[optB86b-vdW] Bi2TeI (R-3m): V/N = 37.4 Å³/atom
[r²SCAN] BaPt2B2 (barium platinum boride) (Cmcm): total solar absorptance of a smooth, flat surface = 65 %, Q_LSP (−ε′/ε″) at 633 nm = 0.00, R(633 nm) = 20 %, visible light transmittance of a film 10 nm thick = 68 %
[r²SCAN] CdZn12 intermetallic (I4/mmm): heat of formation = 0.07 eV/atom
[the Bethe-Salpeter equation (on r2SCAN's bands)] cesium hexafluorogermanate (Fm-3m): lowest singlet exciton binding energy from the Bethe–Salpeter equation = 2.697 eV, E(first bright exciton) − E(S1) = 767 meV, offset above S1 of the lowest singlet exciton that is not optically dark = 767 meV, total oscillator strength per unit volume of the lowest-energy bright exciton = 4.95 per nm³, f_osc (first bright exciton, optimal polarization) = 5.0 per nm³, E(S1) − E(T1) = 375.3 meV